First-principles data

TiAl5 [C2/m] by MACE-MPA-0 (machine-learned potential) -> formation energy -0.18 eV/atom